Q: What does LAK on r²SCAN geometries give for an In atom (bonded to 5 O; to 6 O without the defect; 3.64 Å from the defect) at an O vacancy holding two H (charge 0; as two H on metals; the missing O was bonded to 3 In; nearest metals In at 1.8 Å, In at 2.2 Å, In at 2.3 Å, In at 3.1 Å and In at 3.3 Å) in In-Zn-O in the amorphous phase (In:Zn at. ratio 5:1) (remark: such values missed their lab check, which had only other elements; a learned potential made the glass; includes a lasting rearrangement of the glass)?
A: The ¹¹⁵In C_Q is 202 MHz.

Q: What does r2SCAN meta-GGA give for O on C's site next to S on C's site in 4H-SiC [P63mc] (4H polytype, charge 0, C1 symmetry, local vibrational mode: the only one, an asymmetric Si-O-Si stretch) (remark: the structure may be metastable in r2SCAN)?
A: The harm. freq. is 1025 cm⁻¹ and the harmonic vibrational frequency with ¹⁸O substituted for ¹⁶O at the defect O atom is 988 cm⁻¹.

Task: estimate the rev-vdW-DF2 result for the band of the umbrella of CH3 bonded to N (2 modes per cell) at the reacting site after the step SiMe3(NMe2) → SiMe3* + NMe2* on clean (100) face of germanium with p(2×2)-ordered buckled dimers (1.3 nm² per periodic cell) (remark: the product may have lower forms).
Answer: mean harmonic wavenumber weighted by IR intensity 1396 cm⁻¹

Task: estimate the PBE0-D3(BJ)//ωB97X-D3(BJ) result for the gas-phase ligand exchange via proton transfer HfCl4 + CH3CH(CH3)OH → Hf(CH3CH(CH3)O)Cl3 + HCl (remark: the same calculation in ωB97M-V missed its lab check on activation energies; the saddle lies below the separated products).
Answer: activation enthalpy ΔH‡ at 298 K for the singlet pathway from isolated reactants -10.8 kJ/mol

Task: estimate the rev-vdW-DF2 result for the band of the O-H stretch of hydrogen-bonded OH bonded to Si (the higher in wavenumber of 2 such; one mode per cell) at the reacting site before the step O-H* + Si(nPr)(OMe)3 → O-Si(OMe)3* + C3H8 on amorphous SiO2 surface carrying 4.1 × 10¹⁴ OH/cm² (1.5 nm² per periodic cell) (remark: such values missed their lab check in r2SCAN+rVV10; one small patch, and a learned potential made the glass).
Answer: harm. freq. 3445 cm⁻¹

Task: estimate the r²SCAN+rVV10 result for a shorted capacitor of tetragonal (P4mm) PbTiO3 (001) between Ru(0001) electrodes (11 cation planes thick, ending in TiO2, hcp Ru strained to fit the film, abrupt single-domain model) (remark: this method missed its lab check; a band edge is near the Fermi level in r2SCAN+rVV10, so carriers may spill into the film; includes any change in the interface's bonding).
Answer: eff. screening length 0.009 angstrom

Task: estimate the RPBE result for Hf at the coincidence interface of Ru(0001) with O-terminated α-quartz SiO2(0001) (one solute atom per 0.82 nm², matched at 13:4 surface cells, rotated by 13.9°, SiO2 strained by -0.9% and -0.9%) (remark: the same calculation in r2SCAN missed its lab check; an idealized interface, with no sites tried inside the SiO2; the fracture surfaces are metastable; the bare oxygen-rich face may have a lower form).
Answer: Δ(2γ_int) per solute atom in the Rice-Wang model, solute on the Ru fracture surface (negative = embrittling) 2.40 eV

Task: estimate the HSE06 hybrid DFT result for O interstitial (O_i) near the interface, m-HfO2(001) on a-SiO2 (6.3 Å into the monoclinic HfO2 from interface 1, bonded to 3 Hf + 1 O at charge +2, bonded to 3 Hf at charge -2) (remark: one site in one model; a metastable level; this method missed its lab check; includes rebonding).
Answer: ΔQ = (Σ m_i ΔR_i²)^½ between charge states +2 and +1 4.9 amu^½ Å